Computed values

The band of the Al-O stretch of OH bonded to Al and In (mixed with the Al-O stretch of OH bonded to Al and Zn; one mode per cell) at the reacting site after the step O-AlCl2* + H2O → O-AlCl(OH)* + HCl (earlier: AlCl3 monomer binds at O-H and loses Cl as HCl) on amorphous InGaZnO4 with 6.9 OH per nm² (1.2 nm² cell) was studied in r2SCAN+rVV10 (remark: one small patch, and a learned potential made the glass; noisy force constants; the product may have lower forms), where its Cartesian interatomic force constant along the bond equals 12.2 eV/Å² and its band composition (share of the assigned motion) equals 45 %.